First-principles data

Zn2AsAt in I-42d by HSE => theoretical least direct gap 1.61 eV, theoretical band gap with spin-orbit coupling 1.09 eV, theoretical least direct gap with spin-orbit coupling 1.09 eV
PdNbI$_{6}$ in C2/m, monoclinic by r²SCAN+rVV10 => volume 36.3 Å³ per atom
AgAsBr$_{4}$ in C2/c, monoclinic by r²SCAN+rVV10 => energy of formation -0.44 eV per atom
LiRa$_{4}$Sb$_{3}$O$_{12}$ in Im$\bar{3}$m, cubic by r²SCAN => energy of formation -2.29 eV per atom
Ti2CoIn in C2/m by r²SCAN (remark: metallic, and in good metals electrons carry most of the heat) => bulk over shear modulus 2.21, longitudinal sound speed 5.16 km/s, transverse sound speed 2.74 km/s, mean sound speed 3.06 km/s, Debye temperature 356 K, minimum lattice thermal conductivity 0.90 W/(m K)
Fr3NpCl6 in C2/m by r²SCAN+U => nearest neighbours (Np–Cl) 2.75 Å, nearest neighbours (Fr–Cl) 3.44 Å
YNiPb in Pnma by r²SCAN => states at the Fermi level 0.49 per eV per atom
KBi(NO$_{3}$)Cl$_{3}$ in P2$_{1}$/c, monoclinic by r²SCAN => hole mass (at 2° from c) 1.3 m_e, hole mass (along b) 46 m_e
K$_{3}$LiZn$_{2}$H$_{8}$ in P$\bar{3}$m1, trigonal by r²SCAN => electrons per atom (filled shells, K 3p) 6.0, band centre from the valence band top (filled shells, K 3p) -12.59 eV, electrons per atom (filled shells, Zn 3d) 10, band centre from the valence band top (filled shells, Zn 3d) -5.12 eV, electrons per atom (filled shells, H 1s) 1.6, band centre from the valence band top (filled shells, H 1s) -1.58 eV
Sr$_{3}$Cr$_{2}$O$_{6}$ in I4/mmm, tetragonal by r²SCAN+U => bulk modulus 126 GPa
ErCo4B in P6/mmm by r²SCAN => energy of formation -0.25 eV per atom
Cu$_{5}$Ge$_{4}$ in C2, monoclinic by r²SCAN => theoretical band gap 0.00 eV
Y$_{5}$Ru$_{2}$Ga in I4/mcm, tetragonal by r²SCAN => electrons per atom (filled shells, Y 4d) 1.9, band centre from the Fermi level (filled shells, Y 4d) -1.85 eV, electrons per atom (filled shells, Ru 4d) 7.6, band centre from the Fermi level (filled shells, Ru 4d) -1.94 eV, electrons per atom (filled shells, Ga 4s) 1.3, band centre from the Fermi level (filled shells, Ga 4s) -6.22 eV
Mg$_{3}$Zn$_{4}$Ga$_{2}$ in C2/m, monoclinic by r²SCAN => energy of formation -0.11 eV per atom
KIn2UCl8 in P2/m by r²SCAN+rVV10 => volume 32.0 Å³ per atom
C$_{36}$H$_{30}$Cl$_{4}$O$_{2}$P$_{2}$Ti in P$\bar{1}$, triclinic by r²SCAN with spin–orbit coupling => valence spin splitting 0.00 meV, valence spin splitting coefficient α 0.00 eV Å, conduction spin splitting 0.00 meV, conduction spin splitting coefficient α 0.00 eV Å
Eu$_{3}$Al$_{2}$Ge$_{4}$ in C2/m, monoclinic by r²SCAN => states at the Fermi level per eV per atom of its element (Eu 5d) 0.16, states at the Fermi level per eV per atom of its element (Eu 4f) 0.48, states at the Fermi level per eV per atom of its element (Al 3p) 0.031, states at the Fermi level per eV per atom of its element (Ge 4s) 0.007, states at the Fermi level per eV per atom of its element (Ge 4p) 0.087
Pd$_{4}$Cu$_{4}$Zn in I4/mmm, tetragonal by r²SCAN => states at the Fermi level per eV per atom of its element (Pd 4d) 0.25, states at the Fermi level per eV per atom of its element (Cu 3d) 0.12, states at the Fermi level per eV per atom of its element (Zn 3d) 0.008
KZn(O2)Cl3 in P2_1/c by r²SCAN+rVV10 => energy above hull 29 meV/atom, cohesive energy 3.03 eV/atom, density 2.28 g/cm³
Ca$_{2}$ZnIn$_{3}$ in Cm, monoclinic by r²SCAN => permittivity at 633 nm (ε1) 0.55, permittivity at 633 nm (ε2) 30
Ag$_{4}$AuF in P4/mmm, tetragonal by r²SCAN => interband ε2 (0.5 eV) 5.3, interband ε2 (0.75 eV) 3.5, interband ε2 (1 eV) 4.0, interband ε2 (1.25 eV) 16, interband ε2 (1.5 eV) 11, interband ε2 (2 eV) 13
Ba$_{2}$FeUO$_{6}$ in Fm$\bar{3}$m, cubic by r²SCAN+U => electrons per atom (filled shells, U 5f) 2.7, band centre from the valence band top (filled shells, U 5f) -1.56 eV, electrons per atom (filled shells, O 2p) 5.0, band centre from the valence band top (filled shells, O 2p) -2.85 eV
Li$_{8}$PbSn$_{2}$ in R$\bar{3}$m, rhombohedral by r²SCAN => interband ε2 (3 eV) 19, interband ε2 (5 eV) 5.1
Ca$_{2}$RuH$_{6}$ in Fm$\bar{3}$m, cubic by HSE => theoretical least direct gap 3.91 eV, theoretical band gap with spin-orbit coupling 3.86 eV
AgZrF6 in P-1 by r²SCAN => electrons per atom (filled shells, Ag 4d) 9.2, band centre from the valence band top (filled shells, Ag 4d) -2.17 eV, electrons per atom (filled shells, Zr 4d) 1.5, band centre from the valence band top (filled shells, Zr 4d) -3.82 eV, electrons per atom (filled shells, F 2p) 5.6, band centre from the valence band top (filled shells, F 2p) -2.94 eV
Sc$_{3}$NTe$_{3}$ in P2$_{1}$/c, monoclinic by r²SCAN => mean Bader charge (Sc) 1.77 e, mean Bader charge (N) -1.76 e, mean Bader charge (Te) -1.19 e
VIr$_{2}$Pt in P4/mmm, tetragonal by r²SCAN => net moment 0.16 μB per atom
NbAl$_{2}$ in Cmmm, orthorhombic by r²SCAN => field gradient Vzz (Nb) -4.18 ×10²¹ V/m², field gradient's asymmetry (Nb) 0.11, quadrupole coupling size (Nb) 32.3 MHz, highest NQR line (Nb) 5.39 MHz
GeSiF6 in Fmmm by r²SCAN+rVV10 (remark: elastically unstable) => density 2.87 g/cm³
Ba$_{2}$GaSb$_{2}$ in Ibam, orthorhombic by r²SCAN+rVV10 => reflectance (450 nm) 38 %, reflectance (550 nm) 37 %, reflectance (633 nm) 36 %, reflectance (650 nm) 35 %
InSiTe3 in P-31m by HSE => theoretical band gap 0.95 eV
Ir$_{2}$Zn$_{6}$Ga in C2/m, monoclinic by r²SCAN => states at the Fermi level 0.30 per eV per atom